Calculations on Pd₂Sr₂Sb in C2/c with r²SCAN+rVV10 yield an elastic constant C46 of 3.2 GPa.
Calculations on Fe₃Cr₃SiAs₂ in P6̄2m with HSE06 yield a computed bandgap of 0.00 eV.
Calculations on CaFe4Ge6 in I-42m with r²SCAN yield a mean Bader atomic volume of calcium of 12.8 Å3, a mean Bader atomic volume of iron of 12.2 Å3 and a mean Bader atomic volume of germanium of 18.6 Å3.
Calculations on Rh6Zn5In in Immm with r²SCAN yield a position of the reflectivity dip of 630 nm and a reflectivity at the dip wavelength of 47 %.
Calculations on OsC₄O₄Cl₂ in P4₂/mnm with r²SCAN yield an electronic band gap at the r2SCAN level without SOC of 2.72 eV.
Calculations on C26H38Ge2N4 in P-1 with HSE06 yield a computed direct gap Eg^dir of 3.43 eV and a computed band gap with SOC of 3.07 eV.
Calculations on Mn₂LaSi₂ in I4/mmm with r²SCAN yield a d ln M/d ln V of 0.69 and an inverse volume compressibility of 86.6 GPa.
With r²SCAN+rVV10, we obtain for HfAg₂Br₆ in R3̄ a mean Bader atomic volume of silver of 20.8 Å3, a mean Bader atomic volume of hafnium of 12.5 Å3 and a mean Bader atomic volume of bromine of 32.8 Å3.
Calculations on MnK₂GeTe₄ in I4̄2m with r²SCAN+rVV10 yield an atomic volume of 32.0 A^3/atom.
Calculations on CuRh₂B in Cmcm with r²SCAN yield a ratio of absorption cross-section to particle volume for a small sphere suspended in water at wavelengths of 400 to 700 nm of 14 μm²/μm³ and a ratio of absorption cross-section to particle volume for a small sphere suspended in water at wavelengths of 700 to 1350 nm of 5.8 μm²/μm³.
Calculations on IrMnTe₄ in P2/m with r²SCAN+rVV10 yield a computed bandgap of 0.00 eV.
With r²SCAN, we obtain for Pd₇HfAs₂ in I4/mmm an electron occupation of the 4p subshell per arsenic atom of 3.5 and an occupied As 4p band centre relative to EF of -4.94 eV.